When a neutral Hf vacancy (13-fold site) in tetragonal Rh₂ZrHf₃ [P4/mmm] (cell size N_atoms = 24) is calculated with r2SCAN+SOC, the near-Fermi-level density of states (DOS, window half-width ≈ 0.4 eV) is 0.798 states/eV per atom.
We ran r2SCAN meta-GGA on substitutional Pt on the Ag site (next to 10 Ag and 2 Ni) in tetragonal Ag₈Ni [I4/mmm] (1 in every 24 substituted) and found that its near-Fermi-level density of states (DOS, window half-width ≈ 0.4 eV) is 0.468 states/eV per atom.
We ran DFT (PBEsol) on substitutional Al on the vanadium site in α-VSr₂O₄ (1 in every 5 substituted) and found that its near-Fermi-level density of states (DOS, window half-width ≈ 0.4 eV) is 0.256 states/eV per atom, its spin polarization near the Fermi level is 57.57 %, its total magnetic moment per cell is 2.322 μ_B and its largest single-site spin moment (m_max) is 0.450 μ_B.
When substitutional In on the vanadium site in L12 Pd₃V (1 in every 8 substituted) is calculated with DFT (PBEsol), the near-Fermi-level density of states (DOS, window half-width ≈ 0.4 eV) is 0.925 states/eV per atom, the spin polarization near the Fermi level is 64.95 % and the largest single-site spin moment (m_max) is 1.405 μ_B.